Mg2Zn3CdSe4Te2 (space group Cm)
functional: SCAN+rVV10
remark: doubtful: it includes the strain energy of another functional's geometry
ΔH_mix relative to MgZn2Se2Te (P3m1) and MgCd2Se2Te (P3m1): 2.618 meV atom⁻¹